a-InGaZnO4 surface at a coverage of 6.9 OH/nm², band of the symmetric C-H stretch of CH2 bonded to C and O (3 modes per cell) at the reacting site after the step O-H* + Si(OEt)4 → O-Si(OEt)3* + EtOH, 1.2 nm² cell
functional: rev-vdW-DF2
remark: such values missed their lab check in r2SCAN+rVV10; one small patch, and a learned potential made the glass; the product may have lower forms
harmonic vibrational frequency (intensity-weighted average): 2927 cm⁻¹

wurtzite AlN in P6_3mc, #186, H_i-Ca_Al pair, charge 0, Cs symmetry, local vibrational mode: the 2nd highest of 3, a bend or wag of H across its bond to N
functional: RPBE at r²SCAN's lattice
harmonic frequency: 1028 cm⁻¹